* α-quartz SiO2 in P3221, Ga(Si)-Mg(Si) associate, charge -1, atom: Ga with 4 O at 1.77 to 1.97 Å, part of the defect: PBEsol ΔSCF on r2SCAN geometries (remark: such values missed their lab check, which had only other elements) Ga 2p BE shift referenced to the gallium-on-silicon defect with charge -1 0.82 eV
* cubic Y2O3 in Ia-3, point defect Ca(Y), 6-fold O-coordinated Y site, mean distance 2.28 Å, total magnetic moment 1 μB for q = 0 and 0 μB for q = -1: HISS (remark: the same atoms are lower as another defect; such values missed their lab check) energy of the effective phonon mode at charge 0, 1D configuration coordinate for the 0/-1 transition 32 meV, Franck–Condon relaxation energy in charge state -1 after a vertical transition from charge state 0 1.46 eV, Huang–Rhys factor in charge state -1, starting from the geometry of charge state 0 37, energy of the effective phonon mode at charge -1, 1D configuration coordinate for the 0/-1 transition 36 meV, PL FWHM (0 K, electron capture, initial charge 0) 0.58 eV
* ZrSi2 in Cmcm, C49 structure, axes c < a < b, in shear on (010) along [001], other stresses relaxed: GGA-PBEsol (remark: the same calculation in r2SCAN missed its lab check) ideal shear strength (first maximum of the true stress) 15.4 GPa
* gaseous MoF5, name: molybdenum pentafluoride: G0W0@ωB97X-D3(BJ)//ωB97X-D3(BJ) (remark: not checked against measurements) negative of the energy of occupied level 1 relative to vacuum, counted from the highest, degenerate levels grouped 10.5 eV, negative of the energy of occupied level 2 relative to vacuum, counted from the highest, degenerate levels grouped 15.0 eV, negative of the energy of occupied level 3 relative to vacuum, counted from the highest, degenerate levels grouped 15.2 eV, negative of the energy of occupied level 4 relative to vacuum, counted from the highest, degenerate levels grouped 15.5 eV, negative of the energy of occupied level 5 relative to vacuum, counted from the highest, degenerate levels grouped 16.5 eV, negative of the energy of occupied level 6 relative to vacuum, counted from the highest, degenerate levels grouped 16.8 eV
* pristine cobalt (0001) substrate, surface Co atom (bonded to 9 Co, and to C and Al of the adsorbate; 0.1 Å above the adsorbate-free surface's top heavy atom) beside intact adsorbed AlEt3, adsorbed at a surface density of 1.19 × 10¹⁴ per cm²: r2SCAN on r2SCAN+rVV10 geometries (remark: partly dissociated, with a bond stretched by over 18%; at best metastable, as a reacted form is lower) Bader charge on Co in the ground state -0.21 e, Bader charge of Co with the core hole (hole charge included) -0.21 e, ground-state local spin moment of Co 1.52 Bohr magnetons, local spin moment of Co in the presence of the core hole 0.36 Bohr magnetons
* HfB2 in P6/mmm, structure type AlB2, shear plane (10-10), shear direction [-12-10], other σ_ij = 0: r2SCAN meta-GGA minimum phonon frequency over q-points commensurate with a small supercell at a shear strain of 17.5% (excluding acoustic modes at Γ, imaginary given as negative) 3.58 THz
* β-Si3N4(0001) functionalized with NH2 at 6.0/nm² and NH at 6.0/nm², band of the bend of CH bonded to two C and Ru (mixed with the C-C stretch of CH bonded to two C and Ru; the highest in wavenumber of 4 such; 2 modes per cell) at the reacting site after the step N-H* + RuCp2 → N-Ru(C5H5)* + CpH, 1.5 nm² supercell: rev-vdW-DF2 (remark: not checked against measurements; the product may have lower forms) IR intensity per cell from the dynamic dipole normal to the surface 0.7 km/mol
* amorphous oxide of In and Zn in the atomic ratio 2:1, Zn atom (bonded to 4 O at 1.93 to 2.05 Å), undefected host, quenched structure no. 4: r2SCAN with semicore states (remark: such values missed their lab check; a learned potential made the glass) nuclear quadrupole coupling constant C_Q of ⁶⁷Zn 21.8 MHz
* ordered Ga0.25Al0.75P in P-43m, point defect Li(Ga), ordered alloy: HSE06 hybrid DFT closest lithium–phosphorus distance, charge state -2 2.39 Å, Li off-site displacement, q = -2 0.01 Å
* Pt on W's site in amorphous W4N, mean over sites: r2SCAN meta-GGA (remark: not checked against measurements; a learned potential made the glass) E_sub with μ_Pt and μ_W set to the bulk elements -0.34 eV
* clean monoclinic ZrO2(-111) slab, surface O atom (bonded to H and 2 Zr; 0.1 Å above the adsorbate-free surface's top heavy atom) beside reacted SiMe3(OH) (split into C3H9OSi (on Zr) and H (on O)), adsorbed at a surface density of 0.75 × 10¹⁴ per cm²: r2SCAN on r2SCAN+rVV10 geometries (remark: other products may be lower) Bader charge on O in the ground state -1.34 e, Bader charge of O with the core hole (hole charge included) -0.82 e
* a-In–Ga–Zn–O with cation ratio In:Ga:Zn = 2:3:1, O atom (bonded to 2 In, 1 Ga and 1 Zn; to 1 In, 1 Ga and 1 Zn without the defect; 2.62 Å from the defect) at interstitial H (charge -1; as H on metal; nearest metals In at 1.9 Å, In at 2.0 Å, Ga at 3.0 Å, Ga at 3.2 Å and In at 3.4 Å): r2SCAN meta-GGA (remark: such values missed their lab check; a learned potential made the glass; the structure isn't a minimum in HSE06; usually not the lowest form at this charge) ¹⁷O quadrupolar coupling constant C_Q 3.04 MHz, quadrupole asymmetry parameter η 0.86
* ordered AlSb0.125As0.875 in F-43m, point defect Ta(Al), ordered-alloy host, Wyckoff position 16e, coordinated by 4 As atoms (mean bond length 2.48 Å): HSE06 hybrid DFT minimum stable charge q_min 0.00 e
* gaseous IrCp(CO)(CNMe), name: carbonyl(cyclopentadienyl)(methyl isocyanide)iridium: G0W0@ωB97X-D3(BJ)//ωB97X-D3(BJ) (remark: not checked against measurements) negative of the energy of occupied level 1 relative to vacuum, counted from the highest, degenerate levels grouped 6.7 eV, negative of the energy of occupied level 2 relative to vacuum, counted from the highest, degenerate levels grouped 7.5 eV, negative of the energy of occupied level 3 relative to vacuum, counted from the highest, degenerate levels grouped 8.4 eV, negative of the energy of occupied level 4 relative to vacuum, counted from the highest, degenerate levels grouped 9.1 eV, negative of the energy of occupied level 5 relative to vacuum, counted from the highest, degenerate levels grouped 9.5 eV, negative of the energy of occupied level 6 relative to vacuum, counted from the highest, degenerate levels grouped 10.2 eV
* InGaZnO4 in P2/m, Ga(Zn)-Zn(Ga) associate, ordered-cation model, N↑ − N↓ equivalent to 1 μB at q = +1 and 0 μB at q = 0, q = +1 not in its lowest-energy configuration but a metastable one: HISS + one-dimensional multiphonon theory with HSE06 coupling (remark: other routes probably dominate; such values missed their lab check badly, and real capture can be far faster) direct MPE electron capture cross section at 300 K (initial charge +1) 1.8e-24 cm²
* GaN in P63mc, interstitial O atom at an edge-type threading dislocation (a-type), Burgers vector 1/3⟨11-20⟩, line along [0001], glide plane (1-100), core structure: 5/7 ring, one defect per 10.4 Å of line: r2SCAN meta-GGA (remark: not checked against measurements) 0/-1 charge-state transition energy at the dislocation core, referenced to the bulk valence band edge 1.95 eV, charge transition level ε(+2/+1) in the bulk, relative to the VBM 0.99 eV, charge transition level ε(+1/0) in the bulk, relative to the VBM 1.01 eV, charge transition level ε(0/-2) in the bulk, relative to the VBM 2.14 eV
* OH⁻-mediated Si–O bond scission in the SiO2 model cluster SiF3-OSiH3 in water, extra explicit waters: 6, etchant: 1 M, mechanism: associative: PBE0-D3(BJ)/SMD//B3LYP-D4 (remark: this method missed its lab check; in ωB97M-V/SMD it lies below a neighboring minimum, so is no barrier from that side) G(TS3, 2 H transfers) − ΣG(isolated reactants) at 25 °C -23.6 kJ/mol, TS4 Gibbs energy ΔG referenced to the separate reactants at 25 °C (transfer of hydrogen) -25.8 kJ/mol
* H-terminated InN(0001), reaction In(CH3)3(g) + H* → In(CH3)2* + CH4(g) (exchange with a surface group; the molecule's C atom bonds to the surface group's H atom, and the rest of the molecule stays on the surface) at a surface In atom, 0.75 ML H coverage, 1.30 nm² surface cell: rev-vdW-DF2//r2SCAN+rVV10 (remark: not checked against measurements; a carrier lies partly on the slab's underside; other bonds change too) activation barrier from the start of the path 1.41 eV, apparent barrier referenced to separated reactants 0.07 eV
* amorphous form of Ga2O3, O atom (bonded to 4 Ga; to 3 Ga without the defect; 2.29 Å from the defect) at interstitial H (charge -1; as H on metal; nearest metals Ga at 1.6 Å, Ga at 1.8 Å, Ga at 2.8 Å, Ga at 2.8 Å and Ga at 3.0 Å): r2SCAN meta-GGA (remark: not checked against measurements; a learned potential made the glass; usually not the lowest form at this charge; includes a lasting rearrangement of the glass; without the cell's charged background, about 0.2 eV higher per unit of positive charge; with the core hole its sign may differ) ΔE_B(O 1s, initial state) with respect to the pristine-film O average 0.16 eV, initial-state ΔBE(O 1s) vs. the same atom without the defect 0.07 eV
* gaseous SiH2(tBu), name: (tert-butyl)dihydridosilicon: G0W0@ωB97X-D3(BJ)//ωB97X-D3(BJ) (remark: not checked against measurements) negative of the energy of occupied level 13 relative to vacuum, counted from the highest, degenerate levels grouped 18.7 eV, negative of the energy of occupied level 14 relative to vacuum, counted from the highest, degenerate levels grouped 18.9 eV, negative of the energy of occupied level 15 relative to vacuum, counted from the highest, degenerate levels grouped 22.4 eV, negative of the energy of occupied level 16 relative to vacuum, counted from the highest, degenerate levels grouped 25.5 eV
* dissociation of adsorbed Si2H6 into SiH3SiH2* and H* on the Ru/Si-terminated (110) surface of CsCl-type RuSi at an O precoverage of 13.4 nm⁻², 0.97 nm² surface supercell: rev-vdW-DF2 (remark: this method missed its lab check on clean surfaces' barriers; the layer has a lower arrangement that the search missed; the saddle has no imaginary mode on a rigid slab; the surface itself rearranges; may include a further rebuilding of the surface; DFT didn't follow the whole path; it binds differently on the clean surface) change in apparent activation energy relative to the clean surface, both measured from the gas phase 2.23 eV
* antiparallel bilayer of GaSe-type AlS on GaS sliding from AbbA BaaB to AbbA CbbC stacking, stacking notation starts at the bottom, capitals mark anions, common in-plane lattice imposed on the layers: rev-vdW-DF2 (remark: not checked against measurements; this method probably binds layers somewhat too strongly) interlayer binding energy (in AbbA BaaB stacking) 16.16 meV/Å², sliding energy barrier per cell from AbbA BaaB stacking 12.84 meV per unit cell, sliding barrier per area (out of AbbA BaaB stacking) 1.154 meV/Å², sliding barrier out of AbbA CbbC stacking 12.00 meV per unit cell
* BP (F-43m) with Te on 3.12% of the P sites (1.3×10²¹ cm⁻³), periodic array of neutral dopants, at the undoped r2SCAN lattice, no spin-orbit coupling: LAK on r2SCAN geometries (remark: the same calculation in HSE06 missed its lab check) theoretical doping-induced band gap change between the host-like band edges -0.062 eV
* bixbyite In2O3, N(O)-Zn(In) associate, lowest-energy structure taken separately for each charge: HSE06 hybrid DFT (remark: not checked against measurements) relaxation volume of the defect with charge +3, electron chemical potential at the VBM 11.3 Å^3, defect relaxation volume in charge state +3 at E_F = E_CBM 29.1 Å^3